First-principles data

| compound | space group | system | theory | result |
|---|---|---|---|---|
| CoCu₆Al | R3̄m | manganese at the cobalt position (MnCo), 1 out of 4 | DFT-PBEsol | a-axis lattice constant 4.034 Å; c 19.85 Å; average distance from the dopant site to its 8 nearest neighbors 2.498 Å; ΔV_atom/V_atom 0.832 % |
| MgCd₃SeTe₃ | Amm2 | antimony at the selenium position (SbSe), 1 out of 4 | DFT-r2SCAN | a-axis lattice constant 4.527 Å; lattice constant b 9.146 Å; c 12.97 Å; average distance from the dopant site to its 4 nearest neighbors 2.789 Å; ΔV_atom/V_atom 1.116 % |
| IrPt | P4/nmm | - | DFT-r2SCAN | a-axis lattice constant 2.742 Å; c 7.854 Å; volumetric mass density 21.78 g/cm^3; mean nearest-neighbour (NN) spacing 2.696 Å; min. internuclear distance 2.651 Å |
| Ga₃AlN₂P₂ | Amm2 | - | DFT-r2SCAN | a-axis lattice constant 3.504 Å; lattice constant b 7.069 Å; c 9.871 Å |